Computed values

1. splitting of adsorbed O2 into 2 adsorbed oxygen atoms on the rhodium (111) surface carrying 1.9 cyclopentadienyl groups per square nanometer, 1.57 nm² surface supercell: harmonic transition-state theory on optB88-vdW//rev-vdW-DF2 (remark: the same calculation in rev-vdW-DF2 missed its lab check on clean surfaces' barriers; any barrier to entering the layer is left out) log10 of the reactive sticking probability at 300 °C, assuming no blocking by the layer 0.0
2. fragmentation of surface-bound MoO2(HBr)(NH2) into surface-bound MoO2(NH2) and HBr on the (001) face of beta-Mo2N terminated by molybdenum and nitrogen: r2SCAN+rVV10//rev-vdW-DF2 (remark: the same calculation in rev-vdW-DF2 missed its lab check; only an estimate, as no saddle converged; further bonds break past the saddle) forward barrier Ea,fwd, referenced to the adsorbed reactant 0.18 eV
3. gas-phase silylation Ir(MeCp)(cod) + SiH4 → Ir(SiH3)(cod) + MeCpH, MeCpH: 1-methylcyclopentadiene, cod: 1,5-cyclooctadiene: ωB97X-D3(BJ) length of the newly formed Ir–Si bond in the first product 2.38 angstrom, Mayer bond order (MBO) of the newly formed Ir–Si bond in the first product 0.93, Hirshfeld charge of Ir in the first product 0.15 e, distance between the newly bonded H and C atoms in the second product 1.11 angstrom, MBO(H–C) for the new bond in the second product 0.92
4. hydroxylated α-Al2O3(0001), with 15.3 bridging OH per nm², ordered monolayer of the aminosilane C10H17NSi (O-H* + R-SiMe2(NMe2) → O-SiMe2R* + HNMe2, R = phenyl), 3.41 molecules per nm², 2 per cell: rev-vdW-DF2 (remark: includes a rearrangement of the surface) average number of bonds formed with the substrate 1 per molecule, average Si–O bond length (molecule–surface) 1.69 angstrom
5. α-AlF3(01-12) with one added AlF3 unit, ligand transfer F* + Si(CH3)4 → CH3* + SiF(CH3)3, which hands CH3 to the added Al atom (originally bonded to 5 F), 1.92 nm² cell: transition-state theory on r2SCAN+rVV10 (remark: this method missed its lab check on barriers; a higher saddle may lie on the way; the barrier may be largely the molecule's release from another site) log10 of the first-order rate constant in s⁻¹ for reaction of the adsorbed reactant at 150 °C -4.9, log10 of the first-order rate constant in s⁻¹ for reaction of the adsorbed reactant at 250 °C -1.4, log10 of the first-order rate constant in s⁻¹ for reaction of the adsorbed reactant at 350 °C 1.0
6. a-GaZnO (Ga:Zn = 1:2), Zn atom (bonded to 3 O; to 4 O without the defect; 2.49 Å from the defect) at an O vacancy (charge +2; the missing O was bonded to 1 Ga and 2 Zn; nearest metals Zn at 2.5 Å, Zn at 2.5 Å, Ga at 2.9 Å, Ga at 3.1 Å and Ga at 3.4 Å): LAK on r2SCAN geometries (remark: such values missed their lab check; a learned potential made the glass; includes a lasting rearrangement of the glass) ⁶⁷Zn quadrupole coupling constant (C_Q) 43.7 MHz
7. O-enriched TiN(001)/monoclinic ZrO2(010)/TiN(001) heterostructure (O excess of 5.5 nm⁻²), Al on Zr's site (3.4 Å into the monoclinic ZrO2(010) from the electrode's outer plane; nearest its centre are Al at 0.0 Å, O at 1.7 Å and O at 1.8 Å) in a stack: PBEsol on r2SCAN geometries (remark: atoms' shifts narrowly missed their lab check; one small model of the interface; includes a wider rearrangement of the stack; atoms move off their sites) initial-state contribution to the defect-induced O 1s binding-energy shift of an atom 1.7 Å from the defect's center -0.11 eV, initial-state O 1s core-level shift (CLS) in binding energy due to the defect for a single atom at 1.8 Å from its centre (3rd highest in value of 3 inequivalent sites there) -0.17 eV, initial-state contribution to the defect-induced O 1s binding-energy shift ΔEB of an individual atom 1.8 Å from the defect center (algebraically 2nd highest of 3 distinct shifts at that distance) -0.03 eV, defect-induced ΔEB(O 1s) (initial state, one atom 1.8 Å from the defect center, highest of 3 distinct values there) 0.31 eV, initial-state contribution to the defect-induced O 1s binding-energy shift of an atom 2.1 Å from the defect's center -0.35 eV, initial-state contribution to the defect-induced Zr 3d binding-energy shift of an atom 3.0 Å from the defect's center -0.07 eV
8. phosphosilicate glass with one P to eight Si (modelled as Si32P4O74), one HF molecule, at one cell's lowest site, centred 2.43 Å from the nearest atom of the undisturbed glass, closest contact H to O 1.53 Å: rev-vdW-DF2 on r2SCAN+rVV10 geometries (remark: not checked against measurements; the glass is a bond-switching model) ΔE_sol (free gas → dissolved state, negative if exothermic) -0.67 eV